According to PBE0-D3(BJ)//ωB97X-D3(BJ), the gas-phase dissociative electron attachment e⁻ + Mo(CO)2(PF3) → Mo(CO)(PF3)⁻ + CO (remark: not checked against measurements) has a thermochemical reaction threshold ΔE(0 K) of 1.29 eV.
At the CCSD(T)//ωB97X-D3(BJ) level, electron-induced dipolar dissociation (DD) of an isolated NBr molecule into N⁺ and Br⁻ (remark: not checked against measurements) shows a thermochemical reaction threshold ΔE(0 K) of 13.26 eV.
At the CCSD(T)//ωB97X-D3(BJ) level, the gas-phase ion-pair formation e⁻ + ScH2(OH) → ScH(OH)⁺ + H⁻ + e⁻ (remark: not checked against measurements) shows a thermochemical reaction threshold ΔE(0 K) of 8.76 eV.
According to r²SCAN-D4//ωB97X-D3(BJ), the gas-phase dissociative electron attachment e⁻ + Mo(EtCp)(CO)2(NO) → Mo(EtCp)(CO)2 + NO⁻ (remark: not checked against measurements) has a thermochemical reaction threshold ΔE(0 K) of 3.48 eV.